Simulation summary

We ran HSE on ZnB2O4 [R-3] and found that its formation energy is -2.2 eV/atom.

We ran r²SCAN on tetragonal CsNi$_{2}$Ge$_{2}$ [I4/mmm] and found that its formation energy is -0.2 eV/atom.

We ran r2SCAN+U on triclinic LiMg$_{4}$AlV$_{4}$O$_{10}$ [P$\bar{1}$] and found that its formation energy is -2.7 eV/atom.

We ran GGA-PBEsol on orthorhombic VNiB$_{3}$ [Cmcm] and found that its formation energy is -0.6 eV/atom.